| Compound | Method | Remark | Result |
|---|---|---|---|
| P4mm BaTiO3(110) on R-3m B(11-20) | r2SCAN+rVV10 | - | work per unit area to separate the interface into two free surfaces 1.87 J m-2; minimum distance across the interface d_min 1.42 Å; interfacial dipole energy -1.06 eV |
| Zn(0001) on Si2N2O(110) (sinoite structure) | r2SCAN+rVV10 | - | metal–substrate distance 2.15 Å |
| film of MgF2(100) on NiSi2(110) | r2SCAN+rVV10 | an idealized interface; this method failed its lab check | clamped-ion inverse interface capacitance 9.9 m²/F; clamped-ion EOT penalty 3.4 Å |
| BiClTe/GeBi2Te4 bilayer | r2SCAN+rVV10 with HSE06 band edges | this method failed a lab check: barrier for holes | valence band offset E_v(GeBi2Te4) − E_v(BiClTe) 0.625 eV |
| KTaO3–BaTi0.5Zr0.5O3 heterointerface, coherently strained to (001)-oriented KTaO3 | a dielectric-dependent hybrid + spin-orbit coupling | - | valence band offset E_v(KTaO3) − E_v(BaTi0.5Zr0.5O3) -0.123 eV; calculated bandgap of KTaO3 3.775 eV; calculated bandgap of BaTi0.5Zr0.5O3 4.118 eV |
| Td-MoTe2/ML WSe2 contact | r2SCAN+rVV10 | - | work of separation without relaxation 0.273 J m-2; interlayer spacing at the contact 3.522 Å; work function Φ of the contact 4.644 eV; shift of the vacuum level caused by the 2D overlayer 0.038 eV |
| film of K2PdCl6(111) on hexagonal MoTe2(0001) | r2SCAN+rVV10 | - | work per unit area to separate the interface into two free surfaces 0.29 J m-2; minimum distance across the interface d_min 3.71 Å; interfacial dipole energy 0.98 eV |
| Ir(111)/AlF3(0001) | r2SCAN+rVV10 with HSE06 band edges | this method failed a lab check: a barrier's change between two metals on one substrate | Schottky barrier height for electrons 3.98 eV; Schottky barrier height for holes 6.77 eV |